Crystal  Symmetry  Theory  Remark  Top optical phonon [cm-1]
Ag7Cu  C2/m  GFN1-xTB (tight binding)  without LO-TO splitting  167
MgO12Ta5  C2, no. 5  MACE-MPA-0 (machine-learned potential)  doubtful: it relaxed to a cell whose proportions differ from the given one's by over 8%; without LO-TO splitting  774